Simulation summary

* a-InGaZnO (In:Ga:Zn = 3:1:1), O atom (neighbours In at 2.01 Å (which has 5 O), In at 2.04 Å (3 O), In at 2.11 Å (6 O); 2.74 Å from the defect) at an O vacancy holding one H (charge 0; as H on metal; the missing O was bonded to 4 In; nearest metals In at 2.1 Å, In at 2.1 Å, In at 2.6 Å, In at 2.6 Å and In at 2.9 Å): LAK on r2SCAN geometries (remark: not checked against measurements; a learned potential made the glass; it may ionize in a larger cell; this form is never the stable one in HSE06) isotropic ¹⁷O hyperfine coupling -28.3 MHz, principal ¹⁷O hyperfine value (smallest in size) -15.9 MHz, principal ¹⁷O hyperfine value (middle in size) -16.1 MHz, principal ¹⁷O hyperfine value (largest in size) -52.9 MHz
* In-Ga-O in the amorphous phase (In:Ga at. ratio 1:2), O atom (neighbours Ga at 1.86 Å (which has 3 O), Ga at 1.89 Å (4 O), In at 2.20 Å (6 O); 3.07 Å from the defect) at an O vacancy (charge +1; the missing O was bonded to 4 Ga; nearest metals Ga at 1.9 Å, Ga at 2.3 Å, Ga at 2.3 Å, Ga at 2.4 Å and Ga at 3.2 Å): LAK on r2SCAN geometries (remark: not checked against measurements; a learned potential made the glass; this form is never the stable one in HSE06) isotropic ¹⁷O hyperfine coupling -34.4 MHz, principal ¹⁷O hyperfine value (smallest in size) -22.0 MHz, principal ¹⁷O hyperfine value (middle in size) -22.4 MHz, principal ¹⁷O hyperfine value (largest in size) -58.7 MHz
* amorphous In-Ga oxide (In:Ga = 2:1), O atom (neighbours Ga at 1.86 Å (which has 4 O), In at 2.22 Å (5 O), In at 2.24 Å (6 O); 2.43 Å from the defect) at an O vacancy (charge +1; the missing O was bonded to 2 In and 2 Ga; nearest metals In at 1.8 Å, Ga at 2.0 Å, In at 2.3 Å, Ga at 2.8 Å and Ga at 3.4 Å): r2SCAN meta-GGA (remark: not checked against measurements; a learned potential made the glass; it may ionize in a larger cell; this form is never the stable one in HSE06) isotropic ¹⁷O hyperfine coupling -80.0 MHz, principal ¹⁷O hyperfine value (smallest in size) -70.0 MHz, principal ¹⁷O hyperfine value (middle in size) -71.0 MHz, principal ¹⁷O hyperfine value (largest in size) -100 MHz
* a-InGaZnO (In:Ga:Zn = 1:3:6), O atom (neighbours Zn at 1.90 Å (which has 4 O), Zn at 2.00 Å (3 O), Zn at 2.02 Å (5 O), In at 2.09 Å (6 O); 3.14 Å from the defect) at an O vacancy (charge +1; the missing O was bonded to 4 Zn; nearest metals Zn at 1.8 Å, Zn at 2.1 Å, Zn at 2.7 Å, Zn at 2.8 Å and Ga at 3.5 Å): LAK on r2SCAN geometries (remark: not checked against measurements; a learned potential made the glass; this form is never the stable one in HSE06) isotropic ¹⁷O hyperfine coupling -46.2 MHz, principal ¹⁷O hyperfine value (smallest in size) -37.8 MHz, principal ¹⁷O hyperfine value (middle in size) -38.0 MHz, principal ¹⁷O hyperfine value (largest in size) -62.6 MHz
* low-density amorphous structure of InGaZnO4 at 4.75 grams per cubic centimetre, O atom (neighbours Ga at 1.87 Å (which has 4 O), In at 2.11 Å (4 O), In at 2.13 Å (5 O); 3.18 Å from the defect) at an O vacancy (charge +1; the missing O was bonded to 3 In and 1 Ga; nearest metals In at 2.0 Å, In at 2.3 Å, In at 2.5 Å, Ga at 2.7 Å and Zn at 3.5 Å): LAK on r2SCAN geometries (remark: not checked against measurements; a learned potential made the glass; this form is never the stable one in HSE06) isotropic ¹⁷O hyperfine coupling -40.0 MHz, principal ¹⁷O hyperfine value (smallest in size) -28.1 MHz, principal ¹⁷O hyperfine value (middle in size) -28.6 MHz, principal ¹⁷O hyperfine value (largest in size) -63.3 MHz
* Ga-Zn-O in the amorphous phase (Ga:Zn at. ratio 1:2), O atom (neighbours Zn at 1.89 Å (which has 3 O), Ga at 1.93 Å (4 O), Zn at 2.02 Å (4 O), Zn at 2.31 Å (5 O); 2.36 Å from the defect) at an O vacancy (charge +1; the missing O was bonded to 1 Ga and 2 Zn; nearest metals Ga at 1.8 Å, Zn at 2.1 Å, Zn at 2.3 Å, Zn at 3.2 Å and Ga at 3.4 Å): HSE06 on r2SCAN geometries (remark: not checked against measurements; a learned potential made the glass; it may ionize in a larger cell; this form is never the stable one in HSE06) isotropic ¹⁷O hyperfine coupling -122 MHz, principal ¹⁷O hyperfine value (smallest in size) -111 MHz, principal ¹⁷O hyperfine value (middle in size) -111 MHz, principal ¹⁷O hyperfine value (largest in size) -145 MHz
* a-InGaZnO (In:Ga:Zn = 1:3:2), O atom (neighbours Ga at 1.85 Å (which has 4 O), Ga at 1.87 Å (3 O), In at 2.19 Å (5 O); 2.65 Å from the defect) at an O vacancy (charge +1; the missing O was bonded to 3 In and 1 Ga; nearest metals Ga at 1.8 Å, In at 2.4 Å, In at 2.5 Å, In at 2.6 Å and Zn at 3.0 Å): LAK on r2SCAN geometries (remark: not checked against measurements; a learned potential made the glass; this form is never the stable one in HSE06) isotropic ¹⁷O hyperfine coupling -63.9 MHz, principal ¹⁷O hyperfine value (smallest in size) -55.3 MHz, principal ¹⁷O hyperfine value (middle in size) -55.4 MHz, principal ¹⁷O hyperfine value (largest in size) -81.1 MHz
* amorphous In-Ga-Zn oxide (In:Ga:Zn = 1:2:1), O atom (neighbours Ga at 1.86 Å (which has 3 O), Zn at 1.96 Å (4 O), In at 2.17 Å (6 O); 3.42 Å from the defect) at an O vacancy holding one H (charge 0; as H on metal; the missing O was bonded to 2 In and 1 Ga; nearest metals Zn at 1.7 Å, Ga at 1.9 Å, In at 2.4 Å, In at 2.5 Å and In at 3.8 Å): LAK on r2SCAN geometries (remark: not checked against measurements; a learned potential made the glass; it may ionize in a larger cell; this form is never the stable one in HSE06) isotropic ¹⁷O hyperfine coupling -79.0 MHz, principal ¹⁷O hyperfine value (smallest in size) -68.0 MHz, principal ¹⁷O hyperfine value (middle in size) -68.0 MHz, principal ¹⁷O hyperfine value (largest in size) -101 MHz
* Ga-Zn-O in the amorphous phase (Ga:Zn at. ratio 2:1), O atom (neighbours Ga at 1.80 Å (which has 4 O), Ga at 1.94 Å (5 O), Ga at 1.97 Å (3 O); 2.9 Å from the defect) at an O vacancy holding one H (charge 0; as H on metal; the missing O was bonded to 2 Ga and 2 Zn; nearest metals Ga at 1.9 Å, Zn at 2.1 Å, Ga at 2.1 Å, Zn at 3.2 Å and Ga at 3.2 Å): HSE06 on r2SCAN geometries (remark: not checked against measurements; a learned potential made the glass; this form is never the stable one in HSE06) isotropic ¹⁷O hyperfine coupling -32.7 MHz, principal ¹⁷O hyperfine value (smallest in size) -22.9 MHz, principal ¹⁷O hyperfine value (middle in size) -23.1 MHz, principal ¹⁷O hyperfine value (largest in size) -52.2 MHz
* Ga-Zn-O in the amorphous phase (Ga:Zn at. ratio 5:1), O atom (neighbours Ga at 1.80 Å (which has 3 O), Ga at 1.85 Å (5 O), Zn at 2.07 Å (5 O); 3.24 Å from the defect) at an O vacancy holding one H (charge 0; as H on metal; the missing O was bonded to 3 Ga; nearest metals Ga at 1.5 Å, Ga at 1.8 Å, Ga at 2.1 Å, Ga at 3.2 Å and Ga at 3.7 Å): HSE06 on r2SCAN geometries (remark: not checked against measurements; a learned potential made the glass; this form is never the stable one in HSE06) isotropic ¹⁷O hyperfine coupling -25.6 MHz, principal ¹⁷O hyperfine value (smallest in size) -14.7 MHz, principal ¹⁷O hyperfine value (middle in size) -15.4 MHz, principal ¹⁷O hyperfine value (largest in size) -46.6 MHz
* a-InGaZnO (In:Ga:Zn = 2:1:3), O atom (neighbours Ga at 1.80 Å (which has 3 O), Zn at 1.97 Å (4 O), In at 2.12 Å (6 O); 2.76 Å from the defect) at an O vacancy holding one H (charge 0; as H on metal; the missing O was bonded to 2 In, 1 Ga and 1 Zn; nearest metals Zn at 2.1 Å, In at 2.2 Å, In at 2.2 Å, Ga at 2.2 Å and Zn at 3.4 Å): HSE06 on r2SCAN geometries (remark: not checked against measurements; a learned potential made the glass; this form is never the stable one in HSE06) isotropic ¹⁷O hyperfine coupling -9.8 MHz, principal ¹⁷O hyperfine value (smallest in size) -1.3 MHz, principal ¹⁷O hyperfine value (middle in size) -1.6 MHz, principal ¹⁷O hyperfine value (largest in size) -26.6 MHz
* In-Ga-O in the amorphous phase (In:Ga at. ratio 1:5), O atom (neighbours Ga at 1.84 Å (which has 4 O), Ga at 1.92 Å (6 O), In at 2.14 Å (6 O); 2.31 Å from the defect) at interstitial H (charge 0; as H on metal; nearest metals Ga at 2.2 Å, In at 2.8 Å, Ga at 2.8 Å, Ga at 3.0 Å and Ga at 3.1 Å): HSE06 on r2SCAN geometries (remark: a learned potential made the glass; the structure isn't a minimum in HSE06; this form is never the stable one in HSE06) isotropic ¹⁷O hyperfine coupling -28.1 MHz, principal ¹⁷O hyperfine value (smallest in size) -19.5 MHz, principal ¹⁷O hyperfine value (middle in size) -19.5 MHz, principal ¹⁷O hyperfine value (largest in size) -45.2 MHz
* In-Zn-O in the amorphous phase (In:Zn at. ratio 1:1), O atom (neighbours Zn at 2.03 Å (which has 4 O), In at 2.09 Å (5 O), In at 2.23 Å (6 O); 2.93 Å from the defect) at an O vacancy (charge +1; the missing O was bonded to 3 In; nearest metals In at 1.9 Å, In at 2.1 Å, In at 2.7 Å, Zn at 3.0 Å and Zn at 3.3 Å): r2SCAN meta-GGA (remark: not checked against measurements; a learned potential made the glass; this form is never the stable one in HSE06) isotropic ¹⁷O hyperfine coupling -33.2 MHz, principal ¹⁷O hyperfine value (smallest in size) -20.2 MHz, principal ¹⁷O hyperfine value (middle in size) -20.4 MHz, principal ¹⁷O hyperfine value (largest in size) -59.1 MHz
* amorphous form of Ga2O3, O atom (neighbours Ga at 1.86 Å (which has 4 O), Ga at 1.88 Å (4 O), Ga at 1.92 Å (2 O); 2.72 Å from the defect) at an O vacancy holding one H (charge 0; as H on metal; the missing O was bonded to 2 Ga; nearest metals Ga at 1.2 Å, Ga at 2.2 Å, Ga at 3.2 Å, Ga at 3.5 Å and Ga at 3.5 Å): HSE06 on r2SCAN geometries (remark: not checked against measurements; a learned potential made the glass; this form is never the stable one in HSE06) isotropic ¹⁷O hyperfine coupling -50.5 MHz, principal ¹⁷O hyperfine value (smallest in size) -45.5 MHz, principal ¹⁷O hyperfine value (middle in size) -45.7 MHz, principal ¹⁷O hyperfine value (largest in size) -60.4 MHz
* a-InGaZnO (In:Ga:Zn = 2:1:1), O atom (neighbours Ga at 1.90 Å (which has 4 O), Zn at 1.92 Å (4 O), In at 2.12 Å (5 O), In at 2.40 Å (6 O); 2.36 Å from the defect) at interstitial H (charge 0; as H on metal; nearest metals Zn at 1.7 Å, In at 2.5 Å, Ga at 2.6 Å, In at 2.7 Å and In at 2.7 Å): HSE06 on r2SCAN geometries (remark: a learned potential made the glass; this form is never the stable one in HSE06) isotropic ¹⁷O hyperfine coupling -43.1 MHz, principal ¹⁷O hyperfine value (smallest in size) -24.8 MHz, principal ¹⁷O hyperfine value (middle in size) -24.8 MHz, principal ¹⁷O hyperfine value (largest in size) -79.6 MHz
* Ga-Zn-O in the amorphous phase (Ga:Zn at. ratio 1:5), O atom (neighbours Zn at 1.96 Å (which has 4 O), Zn at 1.98 Å (4 O), Zn at 1.99 Å (3 O), Zn at 2.09 Å (4 O); 3.19 Å from the defect) at an O vacancy holding one H (charge 0; as H on metal; the missing O was bonded to 5 Zn; nearest metals Zn at 2.0 Å, Zn at 2.2 Å, Zn at 2.2 Å, Zn at 2.4 Å and Zn at 2.4 Å): HSE06 on r2SCAN geometries (remark: not checked against measurements; a learned potential made the glass; it may ionize in a larger cell; this form is never the stable one in HSE06) isotropic ¹⁷O hyperfine coupling -44.9 MHz, principal ¹⁷O hyperfine value (smallest in size) -39.4 MHz, principal ¹⁷O hyperfine value (middle in size) -39.6 MHz, principal ¹⁷O hyperfine value (largest in size) -55.6 MHz
* amorphous Ga-Zn oxide (Ga:Zn = 1:1), O atom (neighbours Ga at 1.84 Å (which has 3 O), Ga at 1.93 Å (5 O), Ga at 1.97 Å (4 O); 1.97 Å from the defect) at an O vacancy holding one H (charge 0; as H on metal; the missing O was bonded to 3 Ga; nearest metals Ga at 1.8 Å, Ga at 1.9 Å, Ga at 2.3 Å, Zn at 3.1 Å and Zn at 3.2 Å): r2SCAN meta-GGA (remark: not checked against measurements; a learned potential made the glass; this form is never the stable one in HSE06) isotropic ¹⁷O hyperfine coupling -87.0 MHz, principal ¹⁷O hyperfine value (smallest in size) -61.0 MHz, principal ¹⁷O hyperfine value (middle in size) -61.0 MHz, principal ¹⁷O hyperfine value (largest in size) -140 MHz
* a-InGaZnO (In:Ga:Zn = 2:3:1), O atom (neighbours Ga at 1.86 Å (which has 4 O), In at 2.13 Å (6 O), In at 2.18 Å (5 O); 3.17 Å from the defect) at an O vacancy (charge +1; the missing O was bonded to 1 In, 2 Ga and 1 Zn; nearest metals Ga at 1.8 Å, Ga at 2.3 Å, In at 2.3 Å, Zn at 2.8 Å and Ga at 3.4 Å): LAK on r2SCAN geometries (remark: not checked against measurements; a learned potential made the glass; this form is never the stable one in HSE06) isotropic ¹⁷O hyperfine coupling -27.5 MHz, principal ¹⁷O hyperfine value (smallest in size) -17.8 MHz, principal ¹⁷O hyperfine value (middle in size) -18.1 MHz, principal ¹⁷O hyperfine value (largest in size) -46.6 MHz
* a-InGaZnO (In:Ga:Zn = 1:1:4), O atom (neighbours Zn at 1.89 Å (which has 3 O), Zn at 1.99 Å (4 O), In at 2.22 Å (4 O), In at 2.35 Å (6 O); 2.11 Å from the defect) at an O vacancy holding one H (charge 0; as H on metal; the missing O was bonded to 2 In and 2 Zn; nearest metals In at 1.9 Å, In at 2.2 Å, Zn at 2.3 Å, Zn at 2.5 Å and In at 3.5 Å): r2SCAN meta-GGA (remark: not checked against measurements; a learned potential made the glass; it may ionize in a larger cell; this form is never the stable one in HSE06) isotropic ¹⁷O hyperfine coupling -40.7 MHz, principal ¹⁷O hyperfine value (smallest in size) -28.7 MHz, principal ¹⁷O hyperfine value (middle in size) -28.8 MHz, principal ¹⁷O hyperfine value (largest in size) -64.6 MHz
* amorphous In-Ga-Zn oxide (In:Ga:Zn = 3:1:2), O atom (neighbours Ga at 1.80 Å (which has 3 O), Zn at 1.98 Å (4 O), In at 2.13 Å (6 O); 2.23 Å from the defect) at an O vacancy (charge +1; the missing O was bonded to 2 In and 1 Ga; nearest metals Ga at 1.7 Å, In at 2.2 Å, In at 2.4 Å, Ga at 3.2 Å and Zn at 3.4 Å): HSE06 on r2SCAN geometries (remark: not checked against measurements; a learned potential made the glass; it may ionize in a larger cell; this form is never the stable one in HSE06) isotropic ¹⁷O hyperfine coupling -38.1 MHz, principal ¹⁷O hyperfine value (smallest in size) -27.1 MHz, principal ¹⁷O hyperfine value (middle in size) -27.4 MHz, principal ¹⁷O hyperfine value (largest in size) -59.7 MHz